DFT results

[PBEsol+DMFT] TiCu2Co2 intermetallic [I4/mmm]: largest screened d-shell local moment in the paramagnetic phase = 1.044 μB, max. d-shell μ_inst = 1.659 μB, quasi-particle mass in units of the bare band mass = 3.687
[PBEsol+DMFT] Zr2RuCo3 [R-3m]: largest screened d-shell local moment in the paramagnetic phase = 0.288 μB, max. d-shell μ_inst = 1.508 μB, quasi-particle mass in units of the bare band mass = 1.403
[PBEsol+DMFT] CsMnSe2 (cesium manganese selenide) [I-4m2]: largest screened d-shell local moment in the paramagnetic phase = 3.924 μB, max. d-shell μ_inst = 4.066 μB
[PBEsol+DMFT] Ni5BiTe2 (nickel bismuth telluride) [I4/mmm]: largest screened d-shell local moment in the paramagnetic phase = 0.094 μB, max. d-shell μ_inst = 0.975 μB, quasi-particle mass in units of the bare band mass = 1.408